DFT results

Sr2InTaO6 [P21/c]
functional: r2SCAN with the gap of HSE06, with independent particles
maximum principal index of refraction at λ = 633 nm: 2.01

Ca<sub>2</sub>N<sub>8</sub>Si<sub>5</sub> [Cc, monoclinic]
functional: r2SCAN with the gap of HSE06, with independent particles
maximum principal index of refraction at λ = 633 nm: 2.00

O<sub>20</sub>Sn<sub>7</sub>Ti<sub>3</sub> [Cmmm, orthorhombic], gap: own, wavelength: 633, height: 127
functional: r2SCAN, with independent particles
maximum principal index of refraction at λ = 633 nm: 2.38

orthorhombic zinc silicon nitride [Pna2<sub>1</sub>, orthorhombic]
functional: r2SCAN with the gap of HSE06, with independent particles
maximum principal index of refraction at λ = 633 nm: 2.15

Zr3TiGe4O12 [Pm]
functional: r2SCAN with the gap of HSE06, with independent particles
maximum principal index of refraction at λ = 633 nm: 2.27